First-principles data

We ran HSE06 hybrid DFT on Al1 As1 Ga2 N2 (P3m1, no. 156) and found that its D(E) averaged from about 0.4 eV below to about 0.4 eV above EF is 0.077 states/eV per atom, its Voigt–Reuss–Hill shear modulus is 63.90 GPa, its E_Hill is 164.9 GPa, its second-order elastic constant C11 is 212.9 GPa, its second-order elastic constant C12 is 93.72 GPa and its second-order elastic constant C13 is 76.13 GPa.

When Fe1 In1 Pd6 (P4/mmm, no. 123) is calculated with r²SCAN+rVV10, the D(E) averaged from about 0.4 eV below to about 0.4 eV above EF is 0.651 states/eV per atom, the spin polarization around the Fermi energy is -17.06 % and the largest local magnetic moment (spin contribution) is 3.605 μB.

When Mo substituting for Ta in ordered Ta₀.₂Nb₀.₈ (I4/m, no. 87) (1 in 5) is calculated with SG4, the D(E) averaged from about 0.4 eV below to about 0.4 eV above EF is 1.372 states/eV per atom.

We ran HSE06 hybrid DFT on Ni substituting for Al (site 1 of 6) in ordered Ta₀.₂₅Nb₀.₇₅Al₃ (P2/m, no. 10) (1 in 24) and found that its D(E) averaged from about 0.4 eV below to about 0.4 eV above EF is 0.220 states/eV per atom, its spin polarization around the Fermi energy is -3.00 %, its total spin moment per cell is 1.142 μB and its largest local magnetic moment (spin contribution) is 0.943 μB.

When Re substituting for W (site 3 of 3) in Al2 C3 W5 (R3̄m, no. 166) (1 in 20) is calculated with r2SCAN meta-GGA (remark: doubtful: the cells may differ in a second way, such as a distortion that only some of them made, so their differences needn't come from the stated change), the D(E) averaged from about 0.4 eV below to about 0.4 eV above EF is 0.550 states/eV per atom.

When Ga substituting for B in β-WB (Cmcm) (1 in 14) is calculated with DFT (PBEsol), the D(E) averaged from about 0.4 eV below to about 0.4 eV above EF is 0.382 states/eV per atom.

We ran BEEF-vdW on vanadium substituting for Ge in Ge3 Hf5 (P6₃/mcm, no. 193) (1 in 12) and found that its D(E) averaged from about 0.4 eV below to about 0.4 eV above EF is 0.596 states/eV per atom.

When Au1 In2 (I4/mcm, no. 140) is calculated with SG4 (remark: doubtful), the D(E) averaged from about 0.4 eV below to about 0.4 eV above EF is 0.327 states/eV per atom.

When Na substituting for Nb in Nb4N5 (I4/m) (25% Na) is calculated with WC, the D(E) averaged from about 0.4 eV below to about 0.4 eV above EF is 0.190 states/eV per atom.

When a neutral missing Ba atom (6-fold site) in Ag2 Ba4 Mg1 (P6₃/mmc, no. 194) (42-atom cell) is calculated with DFT (PBEsol), the D(E) averaged from about 0.4 eV below to about 0.4 eV above EF is 0.997 states/eV per atom.

When Ag2 Ge1 S1 Se2 (Cmc2₁, no. 36) is calculated with DFT (PBEsol), the D(E) averaged from about 0.4 eV below to about 0.4 eV above EF is 0.111 states/eV per atom.

When a neutral O interstitial in Ba3 O9 Sc1 Ta2 (P3̄m1, no. 164) (30-atom cell) is calculated with r2SCAN meta-GGA, the D(E) averaged from about 0.4 eV below to about 0.4 eV above EF is 0.000 states/eV per atom.